We ran r2SCAN on Li at the Σ5 (310)[001] symmetric tilt grain boundary in bcc Mo (one solute atom per 0.78 nm²) (remark: this method missed its lab check) and found that its energy change on moving the solute from a substitutional site in bulk Mo to the most stable segregation site is -0.36 eV. When a surface Ge atom (bonded to 3 Ge, and to Cl of the adsorbate; 0.6 Å below the adsorbate-free surface's top heavy atom; one of 2 alike) beside the adsorbed product of the step ZrCl4 → ZrCl3* + Cl* on bare Ge(100), with buckled dimers (p(2×2)) (coverage 0.78 per nm²) is calculated with r2SCAN on r2SCAN+rVV10 geometries (remark: the product may have lower forms), the ground-state Bader charge of Ge is 0.29 e and the QTAIM charge of Ge in the presence of the core hole, including the hole's charge is 0.05 e. When cation-codoped polar orthorhombic HfO<sub>2</sub> containing Sr (6.25% of cation sites) and Ta (12.5% of cation sites) (relaxed lattice parameters and positions (zero stress), one Hf<sub>26</sub>Ta<sub>4</sub>Sr<sub>2</sub>O<sub>64</sub> SQS, no configurational averaging) is calculated with PBEsol, the direction-averaged clamped-strain static permittivity is 25.3, the static dielectric constant for E ∥ a (long axis), clamped cell is 21.6, the low-frequency dielectric constant along [010], clamped cell is 29.3 and the low-frequency dielectric constant along [001], the polar axis, at constant strain is 25.1. We ran r2SCAN+rVV10 on the reaction Al* + 3 F* + 2 NH3(g) → Al vacancy + AlF(NH2)2(g) + 2 HF(g) at a top Al atom (originally bonded to 3 O and 3 F) on fluorinated (0001)-oriented alpha-phase Al<sub>2</sub>O<sub>3</sub>, fluorine areal density 15.3×10¹⁴ cm⁻² (surface unit cell of 1.37 nm²) (remark: this method missed its lab check on which materials etch) and found that its overall ΔE per removed atom is 6.75 eV. When a Mg<sub>Ga</sub>-Zn<sub>Ga</sub> pair in gallium nitride (charge -1, spin 1/2, about C1 symmetry, nucleus: Ga with 4 N at 1.94 to 1.96 Å, 4.86 Å from the atom with the most spin) is calculated with HSE06, the C<sub>Q</sub>(⁶⁹Ga) is -3.68 MHz, the η<sub>Q</sub> is 0.58, the site spin magnetisation (Voronoi-cell integration) is 0.004 electrons, the local s-channel spin population (PAW-sphere projection) is -0.001 electrons, the p-orbital spin population in the atom's PAW sphere is 0.003 electrons and the N<sub>d</sub>↑ − N<sub>d</sub>↓ in the atom's PAW sphere is 0.004 electrons. We ran rev-vdW-DF2 on adsorbed SiH<sub>3</sub>Cl on the Ni-terminated δ-phase Ni<sub>2</sub>Si(100) slab (lattice parameters b < a < c) with a preadsorbed Cl coverage of 5.7 nm⁻² (1.05 nm² surface supercell) (remark: this method missed its lab check on clean surfaces; the layer rearranges into a higher form than its reference, and a lower one may exist; it may split as it lands) and found that its weakening of adsorption relative to the clean surface (positive if weaker) is 0.43 eV. We ran B2GP-PLYP-D3(BJ)//ωB97X-D3(BJ) on gaseous SnH3(hmds) (name: (bis(trimethylsilyl)amido)trihydridotin) (remark: not checked against measurements) and found that its vertical IE is 8.55 eV, its adiabatic ionisation potential (AIP) is 7.98 eV, its adiabatic EA is 0.05 eV and its anion vertical detachment energy is 1.83 eV. When In diffusing interstitially in niobium nitride in P-6m2 is calculated with optB86b-vdW on r2SCAN geometries (remark: not checked against measurements), the activation energy for migration in three dimensions is 2.71 eV and the solution energy at the highest saddle point, relative to bulk In is 16.64 eV. When N_O in amorphous In-Zn oxide (In:Zn = 5:1) is calculated with r2SCAN (remark: a learned potential made the glass; not checked against measurements, and a related check on crystals missed; a single hole may be bound too weakly), the site-to-site standard deviation of the effective correlation energy U is 0.51 eV. We ran r2SCAN+rVV10 on rev-vdW-DF2 geometries on an ordered monolayer of the thiol C7H8S (R-SH → RS* + H*, R = benzyl, H* on a surface anion) on bare m-HfO<sub>2</sub>(001) surface (molecules packed at 3.79 per nm², 2 to a cell) (remark: this kind of calculation missed its lab check; such changes were mostly too negative; the surface may rebuild to a lower form) and found that its coating-induced vacuum level shift without band bending is -1.21 eV. When the point defect Pd<sub>i</sub> in cubic strontium titanate is calculated with DD-RSH-CAM (remark: a lower state may be missing; this method missed its lab check on levels), the no-phonon line energy for hole trapping by the defect in charge state +1 is 3.17 eV, the reorganisation energy λ for hole capture by a centre of charge +1 is 1.38 eV, the average phonon energy for hole capture in charge state +1 is 65 meV, the lower bound to the Huang-Rhys S factor for hole capture at a centre in charge state +1 is 21.2, the classical hole capture barrier from the configuration coordinate diagram (initial charge +1) is 0.58 eV and the vertical emission energy for radiative hole capture by the +1 state is 1.79 eV. When an O atom (bonded to 3 Ga; 3.18 Å from the defect) at an O vacancy (charge +2; the missing O was bonded to 3 Ga; nearest metals Ga at 2.1 Å, Ga at 2.5 Å, Ga at 2.8 Å, Ga at 3.1 Å and Ga at 3.2 Å) in a-InGaO (In:Ga = 1:5) is calculated with HSE06 on r2SCAN geometries (remark: such values missed their lab check; a learned potential made the glass), the ¹⁷O quadrupolar coupling constant C_Q is 5.47 MHz.